Simulation summary

- MnP-type vanadium monosulfide, applied [001]–[100] shear of +0.75%: DFT (PBEsol) calculated E_g 0.00 eV
- Ba2AlTaO6 in P4/mmm: r2SCAN meta-GGA (remark: doubtful) hole effective mass m_h* harmonically averaged over directions 1.454 m_0